Calculated properties

- 4H-SiC in P63mc, No. 186, Ca atom occupying a Si lattice site (Ca(Si)), 4H polytype, charge +1, spin 3/2, on the quasi-cubic site of Si, about Cs symmetry, nucleus: C with 3 Si at 1.83 to 1.85 Å and 1 Ca at 2.24 Å, 3.65 Å from the atom with the most spin, mean of 2 alike: r2SCAN on HSE06 geometries (remark: a state with opposed spins is lower; the ground state is unsure; in a test radical the isotropic part was over 25% off the all-electron value) carbon-13 contact hyperfine coupling 19.9 MHz, axial component b of the carbon-13 hyperfine tensor (A∥ = a + 2b) 13.6 MHz
- cubic C in Fd-3m, No. 227, complex of substitutional Mg and a H interstitial defect (Mg(C)–H(i)), charge 0, spin 1/2, about Cs symmetry, nucleus: C with 4 C at 1.52 to 1.55 Å, 2.27 Å from the atom with the most spin, mean of 4 alike: PBEsol on HSE06 geometries carbon-13 contact hyperfine coupling 19.4 MHz, axial component b of the carbon-13 hyperfine tensor (A∥ = a + 2b) 3.79 MHz, Voronoi atomic spin population ρ 0.028 electrons